We ran vdW-DF2 on Ga2Se2Te (Cm) (remark: doubtful: the cell and its end members may not have kept one structure) and found that its mixing energy relative to Ga2Se3 and Ga2Te3 in the C2/m structure is 12.86 meV per atom.